Ti diffusion along the Σ13 (510)[001] symmetric tilt grain boundary in bcc Mo by DFT-r2SCAN (remark: this method missed its lab check) -> substitutional titanium energy relative to the most stable titanium state there 0.00 eV, relative stability of the Ti_Mo–V_Mo pair (energy above the most stable Ti state there) 1.24 eV, relative stability of the Ti interstitial/interstitialcy (energy above the lowest-energy Ti state there) 1.53 eV
non-crystalline In–Ga–Zn oxide with [In]:[Ga]:[Zn] = 2:2:1, O atom (neighbours Ga at 1.95 Å (which has 5 O), Zn at 2.09 Å (5 O), In at 2.11 Å (5 O), In at 2.15 Å (6 O)), defect-free, quenched sample 6, 1 eV broadening, energy scale calibrated to ZnO's measured peak by LAK with a full core hole on r2SCAN geometries (remark: not checked against measurements; a learned potential made the glass) -> O K-edge XAS peak cross-section (1st of 2 peaks) 1.07 Mb, maximum cross-section σ_max of O K-edge absorption peak 2 of 2 0.94 Mb
the reaction Al(N(CH3)2)2I* → Al(N(CH3)2)I* + N(CH3)2* on Al/Cu-terminated θ-CuAl2(101) by harmonic transition-state theory on r2SCAN+rVV10//rev-vdW-DF2 (remark: the same calculation in rev-vdW-DF2 missed its lab check on barriers) -> log10 of the forward rate coefficient in s⁻¹ at 200 °C 7.5, log10 of the forward rate coefficient in s⁻¹ at 300 °C 8.7, log10 of the forward rate coefficient in s⁻¹ at 400 °C 9.5, log10 k_b (s⁻¹ per site, unit coverages) at 300 °C 7.9, base-10 logarithm of the reactive sticking coefficient at 300 °C 0.0
tetragonal rutile stannic oxide, N_{i} migration, path: the lowest for long-range travel along one line, charge +3 by DFT-r2SCAN (remark: not checked against measurements) -> migration barrier at a hydrostatic volumetric strain of -1.5% 0.602 eV, migration barrier at a hydrostatic volumetric strain of +1.5% 0.708 eV, activation energy for migration under -2% biaxial strain in the (001) plane 0.562 eV, activation energy for migration under +2% biaxial strain in the (001) plane 0.693 eV, migration energy at -1% strain under uniaxial stress along [100], most favorable orientation 0.662 eV, migration energy at +1% strain under uniaxial stress along [100], most favorable orientation 0.679 eV
MgCp2 adsorbed on fluorinated wurtzite ZnO(10-10), with 11.9 F per nm², coverage 0.75 per nm², reacted: split into MgC5H5 (on F and O) and C5H5 (on Zn), 5 Mg-C bonds opened by RPBE-D3//r2SCAN+rVV10 (remark: not checked against measurements; the surface is metastable, as it has a lower form; other products may be lower) -> adsorption energy of the reacted state relative to the gas-phase molecule (negative if exothermic) -2.09 eV
CH3OH adsorbed on the Ru(10-15) surface precovered with 8.9 × 10^14 O atoms/cm², 1.35 nm² cell by RPBE//rev-vdW-DF2 (remark: the same calculation in rev-vdW-DF2 missed its lab check on clean surfaces; the search may have missed a lower arrangement of the layer) -> E_ads (negative if bound) -0.37 eV, ΔE_ads relative to the clean surface (positive = weaker adsorption) 0.04 eV
silicon dioxide [P41212, #92], α-cristobalite structure, in shear on (011) along [100], other stresses relaxed by DFT-r2SCAN -> elastic strain energy per atom at a shear strain of 42% 270.6 meV atom⁻¹, elastic strain energy per atom at a shear strain of 45.5% 320.8 meV atom⁻¹, elastic strain energy per atom at a shear strain of 47.2% 348.2 meV atom⁻¹
rhodium monosilicide [Pnma, #62], vacancy-mediated aluminum diffusion, on Si's site, paired with a vacancy of Si, axes b < a < c by DFT-r2SCAN -> Bader charge of Al in the lowest-energy configuration 2.08 e, Al magnetic moment in the lowest-energy configuration 0 Bohr magnetons, relaxation volume in the lowest-energy state -2.4 Å³, closest Al-Rh contact in the lowest-energy structure 2.46 angstrom, closest Al-Si contact in the lowest-energy structure 2.67 angstrom
aqueous species Sc(C3H3O4)(H2O)5²⁺, pentagonal bipyramidal, singlet, ligand bound by 2 carboxyl O, protonated at carboxyl O; ligand, in any protonation state: malonate by ωB97M-V/SMD//B3LYP-D4 with 12 explicit outer waters -> sum of IAO charges on the outer-shell water molecules 0.78 e
hexagonal lanthanum(III) oxide [P-3m1, #164], Si_{La}–Sr_{La} complex, charge -2, C1 symmetry, local vibrational mode: the highest of 2, mainly a stretch of O-Si by DFT-r2SCAN (remark: its lab check passed, but had no case like this; the structure may be metastable in r2SCAN) -> harm. freq. 704 1/cm, wavenumber ν̃ in the harmonic approximation (Si-30 replacing Si-28 on the defect's Si site) 696 1/cm, harmonic wavenumber after ¹⁶O → ¹⁸O isotopic substitution of one oxygen atom 1.71 Å from the defect's silicon 682 1/cm
adlayer of MeCp on Al-terminated D023-ZrAl3(110), 1.47 nm² cell by RPBE//rev-vdW-DF2 (remark: not checked against measurements) -> E_f per adsorbate at 0.7 nm⁻² (average, referenced to CH4(g) and H2(g)) 6.81 eV, E_f per adsorbate at 1.4 nm⁻² (average, referenced to CH4(g) and H2(g)) 6.90 eV, E_f per adsorbate at 2.0 nm⁻² (average, referenced to CH4(g) and H2(g)) 6.96 eV, E_f per adsorbate at 2.7 nm⁻² (average, referenced to CH4(g) and H2(g)) 7.18 eV, E_f per adsorbate at 4.1 nm⁻² (average, referenced to CH4(g) and H2(g)) 7.53 eV, E_f per adsorbate at 4.8 nm⁻² (average, referenced to CH4(g) and H2(g)) 8.09 eV
cubic diamond (carbon), Sn_{C}–V_{C} complex, charge +1, spin 1/2, about C2h symmetry by PBEsol on HSE06 geometries (remark: not a gapped ground state in this method) -> integrated spin density summed over all C sites 0.98 electrons, integrated spin density summed over all Sn sites 0.02 electrons
non-crystalline In–Ga–Zn oxide with [In]:[Ga]:[Zn] = 1:4:1, O atom (neighbours Ga at 1.79 Å (which has 4 O), Ga at 1.95 Å (5 O), Zn at 1.97 Å (4 O)), defect-free, quenched sample 6 by HSE06 ΔSCF on r2SCAN geometries (remark: not checked against measurements; a learned potential made the glass) -> O 1s XPS binding energy shift vs. the mean over O atoms in the defect-free film -0.32 eV
step in which adsorbed Ti(CH3)Cl3 and adsorbed AlH2 react to give adsorbed Ti(CH3)Cl2 and adsorbed AlH2Cl on Al-terminated Al3Ti(110) by RPBE//rev-vdW-DF2 (remark: this method puts whole depositions too far uphill) -> ΔE_rxn (species adsorbed separately) -0.11 eV
HfO2 [Pca21], Zr on Hf's site next to a vacancy of O, charge +1, spin 1/2, on the O site with 3 Hf at a mean 2.10 Å, about C1 symmetry, nucleus: O with 4 Hf at 2.09 to 2.34 Å, 4.46 Å from the atom with the most spin by r2SCAN on HSE06 geometries (remark: the electron may be partly the host's own; the sign means little, as η is near 1) -> nuclear quadrupole coupling constant of ¹⁷O 1.00 MHz
the reaction COOH* → CO2* + H* on Rh(211) precovered with 5.6 CO per nm², 1.07 nm² cell by rev-vdW-DF2 (remark: the barrier may be too high, as the path starts above the reactants' lowest state) -> stretched O-H bond length in the TS geometry (bond breaking) 1.38 angstrom, imaginary frequency of the transition state (magnitude, rigid slab) 990 1/cm, total net Bader charge of the adsorbed species in the TS geometry -0.42 e, ZPE correction to the forward barrier -0.22 eV
alpha-quartz GeO2 [P3121], Al on Ge's site next to F on O's site, charge -1, spin 1/2, about C1 symmetry, nucleus: Ge with 3 O at 1.79 Å, with the most spin by DD-PBE0 on HSE06 geometries (remark: this charge is never the stable one) -> germanium-73 quadrupole coupling constant (QCC) 16.9 MHz, integrated spin magnetization in the atom's Voronoi volume 0.496 electrons
Si-Ge bond oxidation by H2O2 + F⁻ (aqueous, SiGe cluster model SiH(GeH3)2-GeH3), 3 further explicit waters, etchant at 1 mol/L, its parts already together, multistep oxidation by r2SCAN-D4/SMD//B3LYP-D4 (remark: this method missed its lab check) -> ΔG of the reactant complex vs. separated reactants (25 °C) 23.4 kJ mol⁻¹, first transition-state Gibbs energy referenced to infinitely separated reactants (silicon–oxygen bond formation and 2 hydrogen transfers, 25 °C) 71.4 kJ mol⁻¹, G(adduct intermediate) − G(separated reactants) at 25 °C 66.0 kJ mol⁻¹, ΔG(isolated reactants → TS2) at 25 °C (Ge-O formation, Si-Ge and O-O cleavage and H transfer in TS2) 66.9 kJ mol⁻¹, Gibbs energy ΔG of the post-reactive complex relative to the reactants at infinite separation (25 °C) -377.7 kJ mol⁻¹
clean In0.5Ga0.5As(110), surface In atom (bonded to 3 As, and to Cl of the adsorbate; 0.3 Å below the adsorbate-free surface's top heavy atom) beside reacted Cl2 (split into Cl (on In) and Cl (on As)), coverage 0.69 per nm² by r2SCAN on r2SCAN+rVV10 geometries (remark: the alloy is an ordered stand-in; other products may be lower) -> Bader charge on In in the ground state 1.00 e, net Bader charge of the core-ionized indium atom, core-hole charge included 1.13 e
bare (0001) face of beta-Si3N4, F atom (in CF2; bonded to C; one of 2 alike) of reacted CF4 (split into CF2 (on N) and 2 × F (on Si)), coverage 0.67 per nm² by HSE06 ΔSCF on r2SCAN+rVV10 geometries (remark: its lab check passed, but had no case like this; the surface is metastable, as it has a lower form; other products may be lower) -> F 1s core ionization energy (relative to the vacuum level of the surface with no adsorbate, calibrated using one experimental peak) 693.60 eV
hydroxylated α-Al2O3(0001), with 15.3 bridging OH per nm², band of the O-H stretch of OH bonded to two Al (the higher in wavenumber of 2 such; 3 modes per cell) at the reacting site before the step Ru(dmbd)(CO)3 → Ru(dmbd)(CO)2* + CO (dmbd = 2,3-dimethylbutadiene), 1.4 nm² cell by DFT-PBEsol (remark: not checked against measurements; rough, from few k-points) -> per-cell infrared absorption intensity summed over x and y in the surface plane 14 km/mol
SiH3(NMe2) adsorbed on Si(111), with one OH on each top Si atom, coverage 0.87 per nm², intact by r2SCAN+rVV10 (remark: an idealized termination) -> slab deformation energy 0.16 eV, deformation energy of the adsorbate 0.03 eV, interaction energy of the deformed adsorbate and surface -0.76 eV, nonlocal correlation contribution to the adsorption energy (dispersion) -0.25 eV
the aqueous reaction H2O + Si(OH)2(CF3)(OSiH3) → SiH3(OH) + Si(OH)3(CF3), undissociated molecules at 1 mol/L in pure water, no explicit solvent by LC-ωPBE-D3(BJ)/SMD//B3LYP-D4 (remark: checked against only a few measurements) -> Gibbs free energy change for the reaction at 25 °C 5.0 kJ mol⁻¹
clean rutile TiO2(110) surface, surface Ti atom (bonded to 5 O, and to Cl of the adsorbate; 0.9 Å below the adsorbate-free surface's top heavy atom) beside reacted MoO2Cl2 (split into ClMoO2 (on O and Ti) and Cl (on Ti)), coverage 0.87 per nm² by r2SCAN ΔSCF on r2SCAN+rVV10 geometries (remark: its lab check passed, but had no case like this; its calibration, in a metal, may not carry over; other products may be lower; less sure, as electrons probably drifted into a level that the hole pulls down; less sure for a transition metal in a compound) -> Ti 2p3/2 core ionization energy (relative to the vacuum level of the surface with no adsorbate, calibrated using one experimental peak) 463.92 eV